crystal & space group & method & net magnetic moment μ [Bohr magnetons per atom] \\
\hline
KOS$_2$V$_2$ & P4/mmm & r²SCAN & 0.00 \\